Computed values

* amorphous Sn60Zn33Al7 oxide: r2SCAN+rVV10 (remark: a learned potential made the glass; this method failed its lab check; its conductivities tend to be low) κ at 300 K in the Allen-Feldman model 0.824 W m⁻¹ K⁻¹, thermal diffusivity coefficient at 300 K 0.321 mm²/s
* amorphous As12Te50S38: r2SCAN+rVV10 (remark: a learned potential made the glass; this method failed its lab check; its conductivities tend to be low) κ at 300 K in the Allen-Feldman model 0.140 W m⁻¹ K⁻¹, thermal diffusivity coefficient at 300 K 0.111 mm²/s
* amorphous Zr70Ti30 oxide: r2SCAN+rVV10 (remark: a learned potential made the glass) c<sub>v</sub> (harmonic, 100 K) 0.187 J g⁻¹ K⁻¹, c<sub>v</sub> (harmonic, 150 K) 0.302 J g⁻¹ K⁻¹, c<sub>v</sub> (harmonic, 200 K) 0.392 J g⁻¹ K⁻¹, c<sub>v</sub> (harmonic, 250 K) 0.459 J g⁻¹ K⁻¹, c<sub>v</sub> (harmonic, 300 K) 0.508 J g⁻¹ K⁻¹, c<sub>v</sub> (harmonic, 400 K) 0.569 J g⁻¹ K⁻¹
* amorphous Hf72W28 oxide: r2SCAN+rVV10 (remark: a learned potential made the glass) c<sub>v</sub> (harmonic, 500 K) 0.333 J g⁻¹ K⁻¹, c<sub>v</sub> (harmonic, 600 K) 0.345 J g⁻¹ K⁻¹
* melt-quenched amorphous silicon aluminum oxynitride (Si<sub>0.73</sub>Al<sub>0.27</sub>O<sub>1.356</sub>N<sub>0.339</sub>): a learned potential mass density ρ<sub>m</sub> 2.545 g/cm^3, number density 76.155 atoms/nm³, mean cation coordination number 4.045
* melt-quenched amorphous Hf<sub>0.56</sub>Y<sub>0.34</sub>Ta<sub>0.1</sub>O<sub>x</sub>: r2SCAN+rVV10 (remark: a learned potential made the glass; this method failed its lab check; its conductivities tend to be low) thermal conductivity (Allen-Feldman, 100 K) 0.426 W m⁻¹ K⁻¹, thermal conductivity (Allen-Feldman, 150 K) 0.584 W m⁻¹ K⁻¹, thermal conductivity (Allen-Feldman, 200 K) 0.699 W m⁻¹ K⁻¹, thermal conductivity (Allen-Feldman, 250 K) 0.781 W m⁻¹ K⁻¹, thermal conductivity (Allen-Feldman, 400 K) 0.911 W m⁻¹ K⁻¹, thermal conductivity (Allen-Feldman, 500 K) 0.950 W m⁻¹ K⁻¹
* amorphous In38Zn36Ga26 oxide: r2SCAN+rVV10 (remark: a learned potential made the glass) average Born dynamical charge of gallium 2.90 e, average Born dynamical charge of indium 3.21 e, average Born dynamical charge of oxygen -2.08 e, average Born dynamical charge of zinc 2.12 e
* melt-quenched amorphous Mg<sub>0.44</sub>Al<sub>0.34</sub>B<sub>0.14</sub>Si<sub>0.08</sub>O<sub>x</sub>: r2SCAN+rVV10 (remark: a learned potential made the glass) c<sub>v</sub> (harmonic, 500 K) 1.07 J g⁻¹ K⁻¹, c<sub>v</sub> (harmonic, 600 K) 1.13 J g⁻¹ K⁻¹
* melt-quenched amorphous Nb<sub>0.55</sub>Si<sub>0.45</sub>O<sub>x</sub>: r2SCAN+rVV10 (remark: a learned potential made the glass; the cells have voids) c<sub>v</sub> (harmonic, 100 K) 0.219 J g⁻¹ K⁻¹, c<sub>v</sub> (harmonic, 150 K) 0.332 J g⁻¹ K⁻¹, c<sub>v</sub> (harmonic, 200 K) 0.422 J g⁻¹ K⁻¹, c<sub>v</sub> (harmonic, 250 K) 0.494 J g⁻¹ K⁻¹, c<sub>v</sub> (harmonic, 300 K) 0.551 J g⁻¹ K⁻¹, c<sub>v</sub> (harmonic, 400 K) 0.632 J g⁻¹ K⁻¹
* melt-quenched amorphous Hf<sub>0.45</sub>Y<sub>0.28</sub>Al<sub>0.27</sub>O<sub>x</sub>: r2SCAN+rVV10 (remark: a learned potential made the glass) c<sub>v</sub> (harmonic, 500 K) 0.429 J g⁻¹ K⁻¹, c<sub>v</sub> (harmonic, 600 K) 0.445 J g⁻¹ K⁻¹
* melt-quenched amorphous Ge–Sb–Se (27 at.% Ge, 19 at.% Sb and 54 at.% Se): r2SCAN (remark: a learned potential made the glass) total dielectric constant (electronic + ionic) 19.330
* melt-quenched amorphous aluminum-oxygen (40 at.% Al and 60 at.% O), interstitial Al (Al<sub>i</sub>), mean value for the sites sampled: HSE06 (remark: this method failed its lab check; a learned potential made the glass) (+2/+3) charge transition level above the VBM 3.79 eV, (+2/+3) charge transition level below the CBM 1.67 eV, (+1/+2) charge transition level above the VBM 3.38 eV, (+1/+2) charge transition level below the CBM 2.08 eV, (+1/+3) charge transition level above the VBM 3.59 eV, (+1/+3) charge transition level below the CBM 1.88 eV
* melt-quenched amorphous Ge–P–Te–S (32 at.% Ge, 12 at.% P, 18 at.% Te and 38 at.% S): r2SCAN+rVV10 (remark: a learned potential made the glass) electronic dielectric constant 8.92, static dielectric constant (electronic + ionic) 13.6
* melt-quenched amorphous hafnium lutetium oxynitride (Hf<sub>0.6</sub>Lu<sub>0.4</sub>O<sub>0.72</sub>N<sub>0.72</sub>): r2SCAN+rVV10 (remark: a learned potential made the glass; this method failed its lab check; its conductivities tend to be low) thermal conductivity (Allen-Feldman, 100 K) 0.402 W m⁻¹ K⁻¹, thermal conductivity (Allen-Feldman, 150 K) 0.525 W m⁻¹ K⁻¹, thermal conductivity (Allen-Feldman, 200 K) 0.618 W m⁻¹ K⁻¹, thermal conductivity (Allen-Feldman, 250 K) 0.687 W m⁻¹ K⁻¹, thermal conductivity (Allen-Feldman, 400 K) 0.798 W m⁻¹ K⁻¹, thermal conductivity (Allen-Feldman, 500 K) 0.832 W m⁻¹ K⁻¹
* amorphous Sn61Ge25In14 oxide: r2SCAN+rVV10 (remark: a learned potential made the glass; this method failed its lab check; its conductivities tend to be low) thermal conductivity (Allen-Feldman, 600 K) 0.905 W m⁻¹ K⁻¹
* melt-quenched amorphous Si–Sb–Te (20 at.% Si, 43 at.% Sb and 37 at.% Te): r2SCAN+rVV10 (remark: a learned potential made the glass) material density 5.269 g/cm^3, elastic modulus 25.157 GPa, average coordination number 2.890, average distance between bonded atoms 2.726 Å, per-atom formation energy 0.073 eV atom⁻¹